Calculated properties

## hafnium carbide (Fm$\bar{3}$m, no. 225), magnesium diffusion by exchange with a vacancy, replacing hafnium, with a hafnium-site vacancy as its partner
RPBE on r2SCAN geometries results
remark: not checked against measurements
E$_{b}$(solute–vacancy), with E$_{b}$ > 0 for attraction: 1.50 eV

## tantalum nitride (P$\bar{6}$m2, no. 187), gallium diffusion by exchange with a vacancy, replacing nitrogen, with a nitrogen-site vacancy as its partner
RPBE on r2SCAN geometries results
remark: not checked against measurements; may not be converged with the cell's size
E$_{b}$(solute–vacancy), with E$_{b}$ > 0 for attraction: 0.78 eV

## IrAl (Pm$\bar{3}$m, no. 221), molybdenum diffusion by exchange with a vacancy, replacing iridium, with an iridium-site vacancy as its partner
PBEsol on r2SCAN geometries results
remark: not checked against measurements; may not be converged with the cell's size; a structure wasn't relaxed in its final electronic state
E$_{b}$(solute–vacancy), with E$_{b}$ > 0 for attraction: -0.33 eV

## niobium nitride (P$\bar{6}$m2, no. 187), chromium diffusion by exchange with a vacancy, replacing niobium, with a niobium-site vacancy as its partner
PBEsol on r2SCAN geometries results
remark: not checked against measurements
E$_{b}$(solute–vacancy), with E$_{b}$ > 0 for attraction: -0.22 eV

## tantalum hemicarbide (P$\bar{3}$m1, no. 164), sodium diffusion by exchange with a vacancy, replacing tantalum, with a tantalum-site vacancy as its partner
RPBE on r2SCAN geometries results
remark: not checked against measurements
E$_{b}$(solute–vacancy), with E$_{b}$ > 0 for attraction: 1.38 eV

## Ni$_{2}$Al$_{3}$ (P$\bar{3}$m1, no. 164), vanadium diffusion by exchange with a vacancy, replacing nickel, with a nickel-site vacancy as its partner
DFT-r2SCAN results
remark: not checked against measurements
E$_{b}$(solute–vacancy), with E$_{b}$ > 0 for attraction: 0.80 eV

## Ti$_{2}$CN (I4$_{1}$/amd, no. 141), bismuth diffusion by exchange with a vacancy, ordered alloy, substitutional on the Ti site, paired with a Ti vacancy
RPBE on r2SCAN geometries results
remark: not checked against measurements
E$_{b}$(solute–vacancy), with E$_{b}$ > 0 for attraction: 0.39 eV

## platinum dialuminide (Fm$\bar{3}$m, no. 225), silver diffusion by exchange with a vacancy, replacing aluminum, with an aluminum-site vacancy as its partner
RPBE on r2SCAN geometries results
remark: not checked against measurements
E$_{b}$(solute–vacancy), with E$_{b}$ > 0 for attraction: 0.06 eV

## Ru$_{2}$Al$_{3}$ (I4/mmm, no. 139), sodium diffusion by exchange with a vacancy, replacing aluminum, with an aluminum-site vacancy as its partner
DFT-r2SCAN results
remark: not checked against measurements
E$_{b}$(solute–vacancy), with E$_{b}$ > 0 for attraction: 0.33 eV

## ruthenium monosilicide (Pm$\bar{3}$m, no. 221), iron diffusion by exchange with a vacancy, replacing ruthenium, with a ruthenium-site vacancy as its partner
optB86b-vdW on r2SCAN geometries results
remark: not checked against measurements
E$_{b}$(solute–vacancy), with E$_{b}$ > 0 for attraction: 0.12 eV

## NbB2 (P6/mmm), Ni migration by the vacancy mechanism, on Nb's site, paired with a vacancy of Nb
PBEsol on r2SCAN geometries results
remark: not checked against measurements
E$_{b}$(solute–vacancy), with E$_{b}$ > 0 for attraction: -0.04 eV

## hafnium diboride (P6/mmm, no. 191), rhodium diffusion by exchange with a vacancy, replacing hafnium, with a hafnium-site vacancy as its partner
RPBE on r2SCAN geometries results
remark: not checked against measurements; may not be converged with the cell's size
E$_{b}$(solute–vacancy), with E$_{b}$ > 0 for attraction: 0.42 eV

## zirconium carbide (Fm$\bar{3}$m, no. 225), platinum diffusion by exchange with a vacancy, replacing carbon, with a carbon-site vacancy as its partner
optB86b-vdW on r2SCAN geometries results
remark: not checked against measurements
E$_{b}$(solute–vacancy), with E$_{b}$ > 0 for attraction: 0.24 eV

## RhAl (Pm-3m), Re migration by the vacancy mechanism, on Rh's site, paired with a vacancy of Rh
DFT-r2SCAN results
remark: not checked against measurements
E$_{b}$(solute–vacancy), with E$_{b}$ > 0 for attraction: -0.07 eV

## MoC (P-6m2), Ag migration by the vacancy mechanism, on C's site, paired with a vacancy of C
PBEsol on r2SCAN geometries results
remark: not checked against measurements; the host rearranges differently round the pair and the lone vacancy
E$_{b}$(solute–vacancy), with E$_{b}$ > 0 for attraction: 0.68 eV

## titanium carbide (Fm$\bar{3}$m, no. 225), iron diffusion by exchange with a vacancy, replacing carbon, with a carbon-site vacancy as its partner
RPBE on r2SCAN geometries results
remark: not checked against measurements
E$_{b}$(solute–vacancy), with E$_{b}$ > 0 for attraction: 0.12 eV

## ditungsten carbide (P$\bar{3}$1m, no. 162), vanadium diffusion by exchange with a vacancy, replacing tungsten, with a tungsten-site vacancy as its partner
DFT-r2SCAN results
remark: not checked against measurements
E$_{b}$(solute–vacancy), with E$_{b}$ > 0 for attraction: -0.01 eV

## tantalum disilicide (P6$_{2}$22, no. 180), beryllium diffusion by exchange with a vacancy, replacing silicon, with a silicon-site vacancy as its partner
optB86b-vdW on r2SCAN geometries results
remark: not checked against measurements
E$_{b}$(solute–vacancy), with E$_{b}$ > 0 for attraction: -0.09 eV

## rhodium silicide (Pnma, no. 62), tungsten diffusion by exchange with a vacancy, substitutional on the Rh site, paired with a Rh vacancy, b < a < c setting
PBEsol on r2SCAN geometries results
remark: not checked against measurements
E$_{b}$(solute–vacancy), with E$_{b}$ > 0 for attraction: 0.22 eV

## copper dialuminide (I4/mcm, no. 140), bismuth diffusion by exchange with a vacancy, replacing aluminum, with an aluminum-site vacancy as its partner
RPBE on r2SCAN geometries results
remark: not checked against measurements
E$_{b}$(solute–vacancy), with E$_{b}$ > 0 for attraction: 0.68 eV

## pentatitanium trisilicide (P6$_{3}$/mcm, no. 193), cadmium diffusion by exchange with a vacancy, replacing titanium, with a titanium-site vacancy as its partner
PBEsol on r2SCAN geometries results
remark: not checked against measurements
E$_{b}$(solute–vacancy), with E$_{b}$ > 0 for attraction: 0.27 eV

## ScAl (Pm$\bar{3}$m, no. 221), tungsten diffusion by exchange with a vacancy, initial configuration W on Sc site plus V(Sc), ground-state pair has W shifted to the Al site
DFT-r2SCAN results
remark: not checked against measurements; the host rearranges differently round the pair and the lone vacancy
E$_{b}$(solute–vacancy), with E$_{b}$ > 0 for attraction: 0.83 eV

## nickel monoaluminide (Pm$\bar{3}$m, no. 221), vanadium diffusion by exchange with a vacancy, replacing nickel, with a nickel-site vacancy as its partner
optB86b-vdW on r2SCAN geometries results
remark: not checked against measurements
E$_{b}$(solute–vacancy), with E$_{b}$ > 0 for attraction: 0.11 eV

## vanadium aluminum carbide (P6$_{3}$/mmc, no. 194), beryllium diffusion by exchange with a vacancy, replacing aluminum, with an aluminum-site vacancy as its partner
RPBE on r2SCAN geometries results
remark: not checked against measurements
E$_{b}$(solute–vacancy), with E$_{b}$ > 0 for attraction: -0.07 eV